Simulation summary

We ran r²SCAN on TaRu3Ga2 in P4/mmm and found that its lowest zone-center optical phonon frequency (negative if imaginary) is 84.78 cm-1.
When Ti2MoZr6N3 in C2/m (-3% uniaxial strain along [010], other dimensions held) is calculated with r²SCAN, the lowest zone-center optical phonon frequency (negative if imaginary) is 81.26 cm-1.
We ran PBEsol on Cr2Ga in I4/mmm and found that its lowest zone-center optical phonon frequency (negative if imaginary) is 206.7 cm-1.
We ran PBEsol on BaRu2C2 in I4/mmm and found that its lowest zone-center optical phonon frequency (negative if imaginary) is 69.08 cm-1.
We ran PBEsol on Hf2In2N in No. 166 (at 8 gigapascals) and found that its lowest zone-center optical phonon frequency (negative if imaginary) is 55.73 cm-1.
When InGa2Te2 in No. 160 is calculated with HSE06, the lowest zone-center optical phonon frequency (negative if imaginary) is 56.43 cm-1.
We ran PET-MAD-S 1.6 (machine-learned potential) on MgCd4Te5 in No. 160 and found that its lowest zone-center optical phonon frequency (negative if imaginary) is 16.92 cm-1.
We ran r²SCAN on CdBi4Sb4Se in No. 160 (with the lattice vectors of CdIn4Sb4Se) and found that its lowest zone-center optical phonon frequency (negative if imaginary) is -35.34 cm-1.
We ran r²SCAN on KTaO3 (potassium tantalum oxide) in No. 148 (remark: doubtful) and found that its lowest zone-center optical phonon frequency (negative if imaginary) is 97.35 cm-1.
We ran r²SCAN on NaAlAsH in No. 186 (at 3 gigapascals) and found that its lowest zone-center optical phonon frequency (negative if imaginary) is 71.24 cm-1, its average high-frequency dielectric constant is 5.851, its direction-averaged n(0) is 2.419 and its Δn (n_e − n_o) is -0.421.
We ran PBEsol on Y3Au2Ga in No. 123 (ε_[100] = +0.75%, uniaxial) and found that its lowest zone-center optical phonon frequency (negative if imaginary) is 47.23 cm-1.
We ran PET-MAD-S 1.6 (machine-learned potential) on In3NAs2 in No. 156 (+2% biaxial (10-10) strain at constant perpendicular cell length) and found that its lowest zone-center optical phonon frequency (negative if imaginary) is 40.30 cm-1.
We ran vdW-DF2 on In4GaAs5 in No. 44 (ε_[100] = -3%, uniaxial) and found that its lowest zone-center optical phonon frequency (negative if imaginary) is 35.86 cm-1.
We ran r²SCAN on K2Li2SnTe4 in No. 42 (+3.6% (001) biaxial strain) and found that its lowest zone-center optical phonon frequency (negative if imaginary) is 44.46 cm-1, its average high-frequency dielectric constant is 5.481 and its direction-averaged n(0) is 2.341.
When CsLiGeF6 in P312 is calculated with SevenNet-l3i5 (machine-learned potential), the lowest zone-center optical phonon frequency (negative if imaginary) is 52.21 cm-1.
When Mo3Co3Al2 in No. 155 (at 8 gigapascals) is calculated with PBEsol, the lowest zone-center optical phonon frequency (negative if imaginary) is 78.78 cm-1.